{"formula": "Si(111) contacted by Ta5Si3, with La segregated at the interface", "xc": "r²SCAN with HSE06 band edges", "remark": "this method failed its lab check", "n-SBH [eV]": 0.20, "p-SBH [eV]": 0.92}
{"formula": "Pt(111) on ThO2(110) (fluorite structure)", "xc": "r²SCAN+rVV10 with HSE06 band edges", "n-SBH [eV]": 3.85}
{"formula": "ZrNi3(10-11)/GdNbO4(110) interface", "xc": "r²SCAN+rVV10 with HSE06 band edges", "remark": "this method failed a lab check: a barrier's change between two metals on one substrate; 4f levels left out", "n-SBH [eV]": 1.25, "p-SBH [eV]": 3.94}
{"formula": "Y2BiO2(001)/Ag2ZnSiS4(010) interface", "xc": "r²SCAN+rVV10 with HSE06 band edges", "remark": "this method failed a lab check: a barrier's change between two metals on one substrate", "n-SBH [eV]": 0.25, "p-SBH [eV]": 2.73}
{"formula": "GaN(10-10) contacted by Rh", "xc": "r²SCAN with HSE06 band edges", "remark": "this method failed its lab check", "n-SBH [eV]": 1.58, "p-SBH [eV]": 1.57}
{"formula": "P63/mmc NiAs(10-10) on R-3m CuRhO2(01-12)", "xc": "r²SCAN+rVV10 with HSE06 band edges", "remark": "this method failed a lab check: a barrier's change between two metals on one substrate", "n-SBH [eV]": 1.25, "p-SBH [eV]": 1.04}
{"formula": "PdSi on AlGaSb2(110)", "xc": "r²SCAN with HSE06 band edges", "remark": "this method failed a lab check: a barrier's change between two contacts on one III–V crystal; this method failed a lab check: a barrier's change between two nitrides or other such compounds on Si or Ge", "n-SBH [eV]": 0.48, "p-SBH [eV]": 0.37}
{"formula": "4H-SiC covered by Si0.9Al0.1O1.67N0.19", "xc": "r²SCAN with hybrid band edges", "remark": "a learned potential made the glass; this method failed a lab check: barrier for electrons", "conduction band offset (barrier for electrons) [eV]": 2.73}
{"formula": "Si(110) contacted by CaAg", "xc": "r²SCAN with HSE06 band edges", "remark": "this method failed its lab check", "n-SBH [eV]": 0.57, "p-SBH [eV]": 0.55}
{"formula": "Fm-3m Ni(110) on P21/c La2SiO5(100)", "xc": "r²SCAN+rVV10 with HSE06 band edges", "remark": "this method failed a lab check: a barrier's change between two metals on one substrate", "n-SBH [eV]": 2.61, "p-SBH [eV]": 3.63}
{"formula": "TiSi2(001) (Fddd)/BaSiF6(11-20) interface", "xc": "r²SCAN+rVV10 with HSE06 band edges", "remark": "this method failed a lab check: a barrier's change between two metals on one substrate", "n-SBH [eV]": 3.14, "p-SBH [eV]": 7.17}
{"formula": "Ge(110) contacted by Pt2Sn3", "xc": "r²SCAN with HSE06 band edges", "remark": "this method failed its lab check", "n-SBH [eV]": 0.66, "p-SBH [eV]": 0.00}
{"formula": "type-A CoSi2 contact on Si(111), CoSi2(111)∥Si(111), with Ga dopant atoms on interfacial Si sites", "case": "1.95×10¹⁴ cm⁻²", "xc": "r2SCAN", "remark": "an idealized interface; this method failed its lab check", "n-type SBH [eV]": 0.40, "hole Schottky barrier height [eV]": 0.37}
{"formula": "NiSi(101)/Si(111) contact with S dopant atoms on interfacial Si sites", "case": "1.95×10¹⁴ cm⁻²", "xc": "HSE06", "remark": "an idealized interface; the same calculation in r2SCAN failed its lab check", "n-type SBH [eV]": 0.40, "hole Schottky barrier height [eV]": 0.76}
{"formula": "Sc5Pb3 on Cd2SeTe(110)", "xc": "r²SCAN with HSE06 band edges", "remark": "this method failed its lab check", "n-SBH [eV]": -0.50, "p-SBH [eV]": 1.60}
{"formula": "1L-SnSe2 contacted by CoSi2(110)", "xc": "r²SCAN+rVV10 with HSE06 band edges", "remark": "the sheet didn't stay whole; this method failed a lab check: a barrier's change between two contacts, against spectra", "n-SBH [eV]": 0.316, "p-SBH [eV]": 1.119}